Calculated properties

PbSi15F64 (space group P-43m, #215) was studied in rev-vdW-DF2, where its net magnetic moment equals 0.0 μB per atom.